Calculated properties

r2SCAN run on Y2Pt9Sb (yttrium platinum antimonide) [#123] finished: CIELAB lightness L* = 79, CIE a* = 0.00, b* value = -4, chroma in the CIE L*a*b* colour space = 4